{"formula": "Ga2SiS", "sg": "I-42d, No. 122", "case": "+2% strain applied along the [100] axis", "xc": "r2SCAN", "energy relative to the unstrained cell [meV/atom]": 1.910, "uniaxial stress, positive in tension [GPa]": 1.450}
{"formula": "ZnAg3La4", "sg": "P4/mmm, No. 123", "case": "pressure: 2 GPa", "xc": "HSE06", "volume [Å³/atom]": 27.0}